Simulation summary

We ran r2SCAN meta-GGA on Zr2TiB2 (P4/mbm) and found that its bulk modulus B is 158 GPa.